DFT results

| Compound | System | Functional | Remark | Result |
|---|---|---|---|---|
| regular Hf-O bond near the interface of HfO2 on Ge(001) | 1.8 Å into the amorphous HfO2 from interface 1, the upper (001) face of Ge against HfO2, total charge 0, reaction: among the atoms of Hf-O + HF, a step that breaks O-Hf, O-Hf, O-Hf, O-Hf, Hf-O and O-H and forms O-Hf and O-H | HISS + transition-state theory with a kT/h prefactor | one path at one site in one model; a more direct path may be much lower; not checked against measurements | log10 of the zero-point-corrected forward rate per second (at 125 °C) -9.7; log10 of the zero-point-corrected forward rate per second (at 400 °C) -0.2; log10 of the zero-point-corrected reverse rate per second (at 125 °C) -19.0; log10 of the zero-point-corrected reverse rate per second (at 400 °C) -5.7 |
| Ge dangling bond back-bonded to three O atoms near the GeO2/Ge(001) interface | 3.7 Å into the amorphous GeO2 from interface 2, total charge 0, reaction: Ge• + H2O → Ge-OH + H | HISS + transition-state theory with a kT/h prefactor | one path at one site in one model; the released atom ends up bonded, not free; the reactants have a lower arrangement; not checked against measurements | log10 of the zero-point-corrected forward rate per second (at 125 °C) -6.7; log10 of the zero-point-corrected forward rate per second (at 400 °C) 1.5 |